| crystal | space group | theory | remark | magnetic moment [μB/atom] |
|---|---|---|---|---|
| Cd3Te2Se | Imm2 | r²SCAN+rVV10 | - | 0.00 |
| C$_{5}$H$_{4}$ | P1, triclinic | r²SCAN+rVV10 | - | 0.00 |
| Sr$_{2}$Mo$_{2}$O$_{7}$ | R3m, rhombohedral | DFT (r2SCAN) | - | 0.18 |
| In2GeSe2 | R3m | r²SCAN+rVV10 | - | 0.00 |
| BaVSe4 | P31c | DFT (r2SCAN) | the magnetic order is undecided | 0.06 |
| BaGeAs2 | I-42d | DFT (r2SCAN) | - | 0.00 |
| BaMnO$_{2}$ | I$\bar{4}$2d, tetragonal | r²SCAN+U | - | 0.00 |
| La3AgO5 | I4132 | DFT (r2SCAN) | - | 0.00 |
| Sr$_{3}$YCu$_{8}$O$_{16}$ | P$\bar{4}$, tetragonal | DFT (r2SCAN) | the magnetic order is undecided | 0.04 |
| Ba$_{2}$Ge$_{2}$Bi | P4/mbm, tetragonal | DFT (r2SCAN) | - | 0.00 |
| VCu$_{2}$Bi | Pmm2, orthorhombic | r²SCAN+rVV10 | the magnetic order is undecided | 0.01 |
| Ni$_{6}$PtGa | P4/mmm, tetragonal | DFT (PBEsol) | - | 0.40 |
| PtAlCrSe$_{4}$ | P3m1, trigonal | r²SCAN+rVV10 | the magnetic order is undecided | 0.13 |
| HfTiS$_{6}$ | P$\bar{1}$, triclinic | r²SCAN+rVV10 | - | 0.00 |
| GeS2 | P-42c | hybrid DFT (HSE06) | - | 0.00 |
| La2FeCrO6 | P21/c | r²SCAN+U | - | 0.20 |
| NaAgSc$_{2}$Se$_{4}$ | R$\bar{3}$m, rhombohedral | DFT (r2SCAN) | - | 0.00 |
| Bi$_{2}$TeSe$_{6}$ | Pnma, orthorhombic | r²SCAN+rVV10 | - | 0.00 |
| lithium nickelate | I4$_{1}$/a, tetragonal | hybrid DFT (HSE06) | - | 0.00 |
| alpha-gold monoselenide | - | optB86b-vdW | - | 0.00 |
| bridgmanite (MgSiO3) | Pnma | DFT (r2SCAN) | - | 0.00 |
| Bi$_{2}$ZnFeTe$_{5}$ | Pm, monoclinic | r²SCAN+rVV10 | - | 0.00 |
| LiBe$_{3}$O(BO$_{3}$)(CO$_{3}$) | P1, triclinic | DFT (r2SCAN) | - | 0.00 |
| FeHfNS2 | R-3m | r²SCAN+rVV10 | - | 0.00 |
| V$_{2}$AsSe | P$\bar{6}$m2, hexagonal | DFT (r2SCAN) | - | 0.00 |
| Sb2SiS6 | P-31c | r²SCAN+rVV10 | - | 0.00 |
| Li$_{2}$CdSn | Fm$\bar{3}$m, cubic | DFT (r2SCAN) | - | 0.00 |
| Ba$_{3}$Cu$_{2}$Ga | Cmcm, orthorhombic | DFT (r2SCAN) | - | 0.00 |
| NaY(CO3)2 | Pmc21 | hybrid DFT (HSE06) | - | 0.00 |
| Be$_{6}$AsP$_{3}$ | P$\bar{3}$m1, trigonal | DFT (r2SCAN) | - | 0.00 |
| Mg2SnMoSe6 | P21/m | r²SCAN+rVV10 | - | 0.00 |
| BaNi3Se4 | C2/m | DFT (r2SCAN) | - | 0.00 |